Co at the Sn position in rutile tin dioxide (charge 0, 1 unpaired e⁻, defect conc. 1E20/cm³) was studied in HSE06 (partly with r2SCAN force constants) + T-matrix and Boltzmann transport (remark: the same calculation in r2SCAN missed its lab check; leaves out scattering by the defect's spin or reorientation), where its ⟨τph-def⁻¹⟩ at 1.5 THz equals 0.48 ns⁻¹, its ⟨τph-def⁻¹⟩ at 2 THz equals 1.6 ns⁻¹, its ⟨τph-def⁻¹⟩ at 3 THz equals 15 ns⁻¹, its ⟨τph-def⁻¹⟩ at 4 THz equals 48 ns⁻¹, its ⟨τph-def⁻¹⟩ at 6 THz equals 79 ns⁻¹ and its ⟨τph-def⁻¹⟩ at 8 THz equals 82 ns⁻¹.

Er at the Ga position in zincblende gallium antimonide (zero net charge, vacancy-interstitial-type complex with erbium off-center, concentration 1x10^20 cm^-3) was studied in r2SCAN + T-matrix and Boltzmann transport (remark: this method missed its lab check), where its ⟨τph-def⁻¹⟩ at 0.5 THz equals 0.37 ns⁻¹, its ⟨τph-def⁻¹⟩ at 1 THz equals 62 ns⁻¹, its ⟨τph-def⁻¹⟩ at 1.5 THz equals 88 ns⁻¹, its ⟨τph-def⁻¹⟩ at 2 THz equals 100 ns⁻¹ and its ⟨τph-def⁻¹⟩ at 3 THz equals 81 ns⁻¹.

Within PBEsol (partly with r2SCAN force constants) + T-matrix and Boltzmann transport, a substitutional I impurity in α-germanium (charge +1, defect conc. 1E20 cm-3, w/o free-carrier scattering) (remark: the same calculation in r2SCAN missed its lab check on dopants that give free carriers; rough, as its electronic state depends on the k-points; the host's gap nearly or wholly closes in this functional; the force constants are rough) is found to have a ⟨τph-def⁻¹⟩ at 0.5 THz of 0.31 ns⁻¹, a ⟨τph-def⁻¹⟩ at 1 THz of 11 ns⁻¹, a ⟨τph-def⁻¹⟩ at 1.5 THz of 160 ns⁻¹, a ⟨τph-def⁻¹⟩ at 2 THz of 100 ns⁻¹, a ⟨τph-def⁻¹⟩ at 3 THz of 84 ns⁻¹ and a ⟨τph-def⁻¹⟩ at 4 THz of 86 ns⁻¹.

Within r2SCAN + T-matrix and Boltzmann transport, Er at the Ga position in ZnInGaO4 (indium gallium zinc oxide) (space group R3m, No. 160) (ordered model, charge q = 0, n_def = 1×10²⁰ cm⁻³) (remark: this method missed its lab check; the real, disordered material conducts heat much less well) is found to have a ⟨τph-def⁻¹⟩ at 1 THz of 0.36 ns⁻¹ and a ⟨τph-def⁻¹⟩ at 1.5 THz of 3.2 ns⁻¹.